Simulation summary

Formula & Theory & Remark & Result \\
\hline
Pm-3m TbMg(111) on I4/mcm CsN3(110) & r2SCAN+rVV10 & this method failed a lab check: work of separation & interfacial work of separation 0.515 J/m² \\
CrI$_{3}$(0001) on top of WSe$_{2}$(0001) & r2SCAN+rVV10 & - & interfacial work of separation 0.278 J/m²; shortest interatomic distance across the interface 3.79 angstrom; interface dipole -0.0321 eV \\
P63/mmc Mg(0001) on P63/mmc PtSn(10-10) & r2SCAN+rVV10 & - & interfacial work of separation 1.62 J/m²; shortest interatomic distance across the interface 2.75 angstrom; work function difference (Mg minus PtSn) -0.667 eV \\
Ni$_{3}$S$_{2}$(10$\bar{1}$1) on top of BaMoO$_{3}$(100) & r2SCAN+rVV10 & - & interfacial work of separation 1.54 J/m²; shortest interatomic distance across the interface 2.13 angstrom; work function difference (Ni$_{3}$S$_{2}$ minus BaMoO$_{3}$) 1.44 eV \\
Gd$_{2}$BiO$_{2}$(001) on top of ZnSe(100), coincidence cell 2 & r2SCAN+rVV10 & this method failed a lab check: work of separation & interfacial work of separation 2.07 J/m² \\
P31c Si3N4(10-10) on R-3m RbLaS2(0001) & r2SCAN+rVV10 & - & interfacial work of separation 1.47 J/m²; shortest interatomic distance across the interface 2.18 angstrom; interface dipole 4.79 eV \\
Fm-3m Li2Se(111) on F-43m InP(111)A, fit 3 & r2SCAN+rVV10 & - & interfacial work of separation 0.789 J/m²; shortest interatomic distance across the interface 2.48 angstrom; interface dipole -1.23 eV \\
ZrH$_{2}$(101) on top of InAs(110), coincidence cell 2 & r2SCAN+rVV10 & this method failed a lab check: work of separation & interfacial work of separation 1.25 J/m² \\
Fm-3m Th(111) on P63/mmc Ti2AlC(0001) & r2SCAN+rVV10 & - & interfacial work of separation 3.10 J/m²; shortest interatomic distance across the interface 2.94 angstrom; work function difference (Th minus Ti$_{2}$AlC) -1.23 eV \\
Cs$_{2}$O(0001) on top of cubic ZrO$_{2}$(111) & r2SCAN+rVV10 & - & interfacial work of separation 0.323 J/m²; shortest interatomic distance across the interface 3.23 angstrom; interface dipole -1.52 eV \\
P4/mmm Ba2Nb5O9(001) on Fm-3m Rb2O(111) & r2SCAN+rVV10 & this method failed a lab check: work of separation & interfacial work of separation 1.25 J/m² \\
P63/mmc MoSe2(0001) on Fmmm Cs2P3(111) & r2SCAN+rVV10 & - & interfacial work of separation 0.319 J/m²; shortest interatomic distance across the interface 3.50 angstrom; interface dipole 1.75 eV \\